DFT results

| Crystal | Symmetry | Case | Method | Remark | Result |
|---|---|---|---|---|---|
| theta-Al2O3 | C2/m | +3.38% shear strain between [001] and [010] | PBE | - | lowest optical phonon at the zone centre (negative if imaginary) 184.6 cm⁻¹ |
| SnTiSr₂O₆ | I4/m | (001) plane strained biaxially by +0.5% | PBEsol | - | volume 12.6 Å³ per atom |
| SrCrO₄ (strontium chromate(VI)) | I4₁/amd | same cell size and shape as CaCrO₄ | PBEsol | - | mean distance to the nearest neighbour 1.755 Å; mean distance from the Sr site to its 8 nearest neighbours 2.439 Å |
| MnSr₂TeO₆ | I4/m | - | PW91+U | not the ground state | largest spin moment on one atom 4.547 μB |
| HfPbCSn | P3m1 | - | PBEsol | - | density of states within about 0.2 eV of the Fermi level 0.569 states/eV per atom |
| Pt₂S₂SeTe | C2/m | -1% [010] uniaxial strain | r2SCAN+D3(BJ) | - | lattice constant a 12.66 Å; lattice constant b 3.658 Å; lattice constant c 12.78 Å; density 8.353 g/cm³; mean distance to the nearest neighbour 2.448 Å; shortest distance from Te to its first shell of neighbours 2.621 Å |
| Pt₃GeSi | Cmcm | (001) plane strained biaxially by -1% | r²SCAN | - | volume 15.4 Å³ per atom |
| BN | - | sheet, +2.4% biaxial strain in its plane | PET-OMat-S+D3(BJ) (machine-learned potential) | - | energy relative to the unstrained cell 32.35 meV/atom; mean in-plane stress, positive in tension 7.530 N/m |
| NaScMn4As4 | C2/m | +2% biaxial strain in the (010) plane | MACE-MPA-0 (machine-learned potential) | - | volume 16.8 Å³ per atom |
| HfZrN₂ | P6̄m2 | - | MACE-MPA-0 (machine-learned potential) | without LO-TO splitting | top optical phonon 605 cm⁻¹ |
| W3Mo5N8 | P-6m2 | +1.5% uniaxial strain along [0001] | r²SCAN | - | volume 10.2 Å³ per atom |
| TeI₂ (tellurium(II) iodide) | P4₂/mnm | - | HSE06@PBE | - | calculated smallest direct gap 1.483 eV |